[r2SCAN+rVV10] atomic Cl adsorbed on bare GaN(10-10), coverage 1.01 per nm²: length of the shortest adsorbate-to-surface Cl-Ga bond = 2.16 Å
[r2SCAN+rVV10] one silver atom on a suspended hexagonal BN single layer with one nitrogen monovacancy (remark: not checked against measurements): penetration barrier from above, relative to the landing site = 3.37 eV, Ea for penetration of the sheet from below, from the landing site = 3.37 eV
[RPBE] Al [Fm-3m], in shear on (111) along [1-10], other stresses relaxed (remark: past the first instability in r2SCAN): τ_true(γ = 17.5%) = 3.38 GPa, τ_true(γ = 19.6%) = 3.45 GPa, τ_true(γ = 21%) = 3.41 GPa, τ_true(γ = 22.8%) = 3.29 GPa, τ_true(γ = 24.5%) = 3.02 GPa
[PBE0-D3(BJ)//ωB97X-D3(BJ)] homogeneous gas reaction in which TiBr4 and SiH2Cl2 swap ligands to yield TiHBr3 and SiHBrCl2 (remark: not checked against measurements): enthalpy change from reactants to products at 298 K = 89.4 kJ mol⁻¹